Calculations on orthorhombic WTaB2 (Pmmn, no. 59) with DFT-PBE yield a total magnetic moment per atom of 0.00 μB/atom. With DFT-PBE, we obtain for tetragonal Pt2LaSi2 (I4/mmm, no. 139) a cell volume per atom of 18.9 Å³ per atom.